DFT results

At the transition-state theory on optB88-vdW//r2SCAN+rVV10 level, the reaction [C4H9S]* + RuCpEt(CO)2 → [C4H9S]Ru(C5H5)Et(CO)* + CO (RuCpEt(CO)2 = dicarbonyl(cyclopentadienyl)(ethyl)ruthenium) at a full inhibitor layer of butanethiol (bound by BuSH → C4H9S* + ½ H2; 5.7 per nm²), less one molecule per cell, on clean Ru(0001) surface (at a gas pressure of 10 Pa, in a 1.57 nm² simulation cell) (remark: not checked against measurements; from a constrained structure, not a true saddle; the final products' energy is unknown; with estimated vibrations) shows a log10 of the net turnover frequency in s⁻¹ at 150 °C, neglecting competing reactions of -26.3, a log10 of the net turnover frequency in s⁻¹ at 250 °C, neglecting competing reactions of -21.9 and a log10 of the net turnover frequency in s⁻¹ at 350 °C, neglecting competing reactions of -18.8. At the r²SCAN level, InAs (F-43m) with Se on 1.56% of the As sites (2.8×10²⁰ cm⁻³) (periodic array of neutral dopants, at the undoped r2SCAN+rVV10 lattice) (remark: not checked against measurements) shows a Δ_SOC(EF − EC) for the undoped host with rigid bands at the same electron concentration n of -0.001 eV. According to r²SCAN, C impurity at the Σ9 (221)[1-10] symmetric tilt grain boundary in face-centered cubic Ir (solute in its most stable interstitial site, area per solute 0.89 nm²) (remark: this method missed its lab check) has an E_seg relative to an interstitial site in bulk Ir (negative if bound) of -1.74 eV. At the HSE06 on r2SCAN+rVV10 geometries level, polar orthorhombic (Pca21) ZrO2 with Ce on 12.5% of the cation sites (stress-free, one quasi-random Zr28Ce4O64 cell) (remark: not checked against measurements) shows a calculated band gap Eg (counting any defect levels) of 3.9 eV. According to r2SCAN + a Boltzmann size-effect model, Al8Mo3 (C2/m) ((001) top surface, current in that plane and perpendicular to [010], single crystal with fully diffuse surfaces) (remark: not checked against measurements; its bulk resistivity comes from a calculation that missed its lab check; it has a gap in HSE06, so may be no metal) has a ρ_film (5 nm, 295 K) of 633 μΩ·cm, a ρ_film (10 nm, 295 K) of 438 μΩ·cm and a ρ_film (20 nm, 295 K) of 323 μΩ·cm. At the ωB97M-V//ωB97X-D3(BJ) level, the gas-phase dissociative electron attachment e⁻ + Rh(acac) → Rh⁻ + acac (acac: acetylacetonato) (remark: not checked against measurements; a ground state's spin is unsure; spin-contaminated; an atom's spin-orbit lowering may be too small) shows a 0 K thermochemical limit for the reaction of 2.46 eV. According to detailed balance with unit sticking on optB88-vdW//rev-vdW-DF2, SiH2F2 adsorbed on Co/Si-terminated CoSi(100) (remark: the same calculation in rev-vdW-DF2 missed its lab check on binding energies; some starts fell apart, so it may be short-lived) has a common logarithm of the desorption rate coefficient k_des in s⁻¹ at 200 °C of 4.4, a common logarithm of the desorption rate coefficient k_des in s⁻¹ at 300 °C of 6.4 and a common logarithm of the desorption rate coefficient k_des in s⁻¹ at 400 °C of 7.8. According to HSE06+rVV10 on r2SCAN+rVV10 geometries, one Y atom on free-standing pristine monolayer 1T-PtS2 (remark: not checked against measurements; a trap on the path costs more to leave) has a penetration barrier through the sheet from the landing site of 1.84 eV. At the ωB97M-V//ωB97X-D3(BJ) level, the gas-phase ion-pair formation e⁻ + Zn(allyl)Me → Zn(allyl)⁺ + CH3⁻ + e⁻ (remark: not checked against measurements) shows a 0 K thermochemical limit for the reaction of 10.02 eV. At the r2SCAN on r2SCAN+rVV10 geometries level, a free-standing (112) film of 8 cation layers cut from tetragonal (P42/nmc) Hf0.5Zr0.5O2 (indexed on a 3.6 × 3.6 × 5.2 Å cell, Hf and Zr in alternate planes, with 2 H2O taken up on each face per 37 Å² cell) (remark: not checked against measurements) shows a bulk energy of the parent phase with respect to monoclinic P21/c bulk of 114.1 meV per cation. According to RPBE//r2SCAN+rVV10, the reaction O-H* + SiMe3(OMe) → O-SiMe3* + MeOH (first ligand exchange) on OH-terminated amorphous SiO2 (4.1 OH/nm²) (1.45 nm² simulation cell) (remark: not checked against measurements; one patch of a glass that a learned potential made) has an adsorption energy prior to reaction, negative for binding of 0.09 eV, an energy of the separated products relative to the separated reactants of -0.05 eV, an energy change from separated reactants to products still adsorbed on the surface of 0.06 eV and an E_des of the gaseous product of -0.11 eV. At the r2SCAN + T-matrix level, the Si interstitial in zinc blende BP (F-43m) (charge state +2) (remark: not checked against measurements) shows a resonant frequency of phonon–defect scattering of 5.8 THz. At the scalar-relativistic PBE0 level, a neutral Na atom interacting with a neutral Zn atom in vacuum (energies in the center-of-mass system, collision at zero impact parameter, lowest state found) (remark: not checked against measurements) shows a r_min(E = 1000 eV) of 0.4325 Å and a r_min(E = 3000 eV) of 0.2851 Å. According to optB88-vdW//rev-vdW-DF2, *Ti(NH3)Cl → *Ti(NH2)Cl + *H on the N/Ti-terminated TiN(100) facet (remark: the same calculation in rev-vdW-DF2 missed its lab check) has an activation barrier relative to the adsorbed reactant of 0.44 eV. At the ωB97M-V/SMD//B3LYP-D4 level, H2PO4⁻-induced splitting of Si(OSiH3)F2-OSiH3 (SiO2 model cluster) at its Si–O bond under aqueous conditions (microsolvated by 3 extra waters, 1 mol/L etchant, associative route) (remark: this method missed its lab check) shows a maximum Gibbs energy rise from the reactants or any minimum to a later transition state at 25 °C of 38.4 kJ mol⁻¹, a common logarithm of the transition-state theory (TST) rate per bond per second in 1 molar etchant at 25 °C of 6.1 and a per-bond log_10(k_TST/L mol⁻¹ s⁻¹) at 25 °C in the dilute limit of 6.1. At the B2GP-PLYP-D3(BJ)//ωB97X-D3(BJ) level, electron-impact ion-pair formation from gas-phase SnFCl2 giving SnFCl⁺ and Cl⁻ (remark: not checked against measurements) shows a 0 K thermochemical limit for the reaction of 8.57 eV.